First-principles data

Crystal & Symmetry & Case & Theory & Longest center-to-vertex distance in the Br coordination polyhedron [Å] & (V − V$_{0}$)/V$_{0}$ [%] \\
\hline
KSnI2Br & Amm2 & at 1.5 GPa & r2SCAN meta-GGA & 3.348 & -8.510 \\
beta-GeBr$_{4}$ & - & at a pressure of 2 GPa & r2SCAN+D3(BJ) & 2.274 & -14.43 \\